hexagonal InGaSe2 (space group P-6m2) (-0.8% (0001) biaxial strain) was studied in r2SCAN+D3(BJ), where its strain component in the direction normal to (0001) equals 0.393 %.
Within PBE, trigonal In6SbAs2P3 (space group P31m) (+1% (0001) biaxial strain) is found to have a strain component in the direction normal to (0001) of -0.499 %.
rhombohedral KLiNb2O6 (space group R3) (-2% (0001) biaxial strain) was studied in PBE, where its strain component in the direction normal to (0001) equals 1.528 %.
Within PBE, trigonal In8N5P3 (space group P3m1) (-3% (0001) biaxial strain) is found to have a strain component in the direction normal to (0001) of 2.140 %.
trigonal HfZrMo4N6 (space group P3m1) (+1.6% (0001) biaxial strain) was studied in PBE, where its strain component in the direction normal to (0001) equals -0.890 %.
CdZnS2 (space group P3m1) (-1% biaxial strain in the (0001) plane) was studied in PBEsol, where its strain component in the direction normal to (0001) equals 0.735 %.
Within rev-vdW-DF2, CrSe2 (space group P-3m1) (+0.75% biaxial strain in the (0001) plane) is found to have a strain component in the direction normal to (0001) of -0.635 %.
Within PBE+D3(BJ), trigonal WMoS2Se2 (space group P3m1) (-2.4% (0001) biaxial strain) is found to have a strain component in the direction normal to (0001) of 0.870 %.
TaMoS2Se2 (space group P-6m2) (-1% biaxial strain in the (0001) plane) was studied in PBE+D3(BJ), where its strain component in the direction normal to (0001) equals 0.307 %.
trigonal Ga2AlPAs2 (space group P3m1) (+1% (0001) biaxial strain) was studied in PBE, where its strain component in the direction normal to (0001) equals -0.431 %.
rhombohedral Co3NiGeSi3 (space group R3) (-1% (0001) biaxial strain) was studied in PBEsol, where its strain component in the direction normal to (0001) equals 0.815 %.
rhombohedral W6Mo (space group R-3) (+1.5% (0001) biaxial strain) was studied in r2SCAN, where its strain component in the direction normal to (0001) equals -1.107 %.
rhombohedral TaNb2MoCo8 (space group R3m) (+1% (0001) biaxial strain) was studied in PBEsol, where its strain component in the direction normal to (0001) equals -0.672 %.
Within PBE+D3(BJ), trigonal In3GaSe2S2 (space group P3m1) (+1.5% (0001) biaxial strain) is found to have a strain component in the direction normal to (0001) of -1.011 %.
trigonal Ge2Ga2Te5 (space group P-3m1) (-1.2% (0001) biaxial strain) was studied in rev-vdW-DF2, where its strain component in the direction normal to (0001) equals 1.174 %.
rhombohedral IrCo3Si4 (space group R3) (-2% (0001) biaxial strain) was studied in PBE, where its strain component in the direction normal to (0001) equals 1.719 %.